CaV₂O₆ (calcium metavanadate) [C2/m]
functional: r2SCAN+U
electronic permittivity: 3.73
lowest optical vibration at Γ: 114 cm⁻¹
highest vibration at Γ, with the longitudinal shift: 1052 cm⁻¹
lowest polar vibration: 125 cm⁻¹
static birefringence: 1.399

SrCrO₄ (strontium chromate) [P2₁/c]
functional: r2SCANh
electronic permittivity: 3.27
lowest optical vibration at Γ: 62 cm⁻¹
highest vibration at Γ, with the longitudinal shift: 1039 cm⁻¹

beta-tantalum oxynitride [P2₁/c]
functional: r2SCAN meta-GGA
electronic permittivity: 7.89
lowest optical vibration at Γ: 130 cm⁻¹
highest vibration at Γ, with the longitudinal shift: 845 cm⁻¹
mean frequency of the polar vibrations: 347 cm⁻¹

Mg₃Se₂S [Cc]
functional: HSE06 hybrid DFT
electronic permittivity: 4.10
lowest optical vibration at Γ: 63 cm⁻¹
highest vibration at Γ, with the longitudinal shift: 384 cm⁻¹

MgCdSe₂ [Pna2₁]
functional: HSEsol
electronic permittivity: 5.07
lowest optical vibration at Γ: 41 cm⁻¹
highest vibration at Γ, with the longitudinal shift: 318 cm⁻¹

BaTaF7 [Pa-3]
functional: r2SCAN0
electronic permittivity: 2.37
lowest optical vibration at Γ: 42 cm⁻¹
highest vibration at Γ, with the longitudinal shift: 673 cm⁻¹

Ti₂SnO₆ [P4₂/mnm]
functional: r2SCANh
electronic permittivity: 5.39
lowest optical vibration at Γ: -53 cm⁻¹
highest vibration at Γ, with the longitudinal shift: 811 cm⁻¹

BaTa₆O₁₆ [Amm2]
functional: r2SCANh
electronic permittivity: 4.74
lowest optical vibration at Γ: -57 cm⁻¹
highest vibration at Γ, with the longitudinal shift: 969 cm⁻¹

Pb5Zr2Ti3O15 [Pmm2]
functional: r2SCANh
electronic permittivity: 5.50
lowest optical vibration at Γ: 10 cm⁻¹
highest vibration at Γ, with the longitudinal shift: 839 cm⁻¹

Ba₂Sn₃O₈ [C2/m]
functional: r2SCANh
electronic permittivity: 3.40
lowest optical vibration at Γ: 95 cm⁻¹
highest vibration at Γ, with the longitudinal shift: 647 cm⁻¹

calcium metagermanate wollastonite [P1̄]
functional: r2SCANh
electronic permittivity: 2.85
lowest optical vibration at Γ: 64 cm⁻¹
highest vibration at Γ, with the longitudinal shift: 977 cm⁻¹

La₃In₅O₁₂ [Ia3̄d]
functional: r2SCAN0
electronic permittivity: 3.75
lowest optical vibration at Γ: 71 cm⁻¹
highest vibration at Γ, with the longitudinal shift: 689 cm⁻¹